LAK gives TaWC2 (space group C2/m) a theoretical band gap E<sub>g</sub> of 0.00 eV.
vdW-DF2 predicts that In<sub>2</sub>CS (space group #160) has a theoretical band gap E<sub>g</sub> of 0.00 eV.